Computed values

r2SCAN meta-GGA run on Sr5Ag3 in I4/mcm finished: average partial charge on strontium by Bader partitioning = 1.14 e, average partial charge on silver by Bader partitioning = -1.85 e
r2SCAN meta-GGA run on Ba2CaMg3Sn4 in P-4m2 finished: mass density = 4.62 g cm⁻³
r2SCAN meta-GGA run on La2Zn3In5 in Ibam, #72 finished: imaginary part of the interband dielectric function at 3 eV = 16, imaginary part of the interband dielectric function at 5 eV = 5.5
r²SCAN+rVV10 run on RbVPS5 in C2/m finished: average partial charge on rubidium by Bader partitioning = 0.84 e, average partial charge on vanadium by Bader partitioning = 1.60 e, average partial charge on phosphorus by Bader partitioning = 1.74 e, average partial charge on sulfur by Bader partitioning = -0.84 e